Simulation summary

| Crystal | Symmetry | Functional | Remark | r2SCAN final-state (FS) energy of NH3 split into neighbouring adsorbates [eV] |
|---|---|---|---|---|
| (100) orthorhombic Ba3ZnO surface | Pnma | r²SCAN | on (100), N next to Ba, H to O | -0.78 |